Calculated properties

r2SCAN+rVV10 gives rhombohedral Ba$_{3}$LaN$_{2}$Br [R3m, rhombohedral] a formation energy per atom of -1.20 eV atom⁻¹.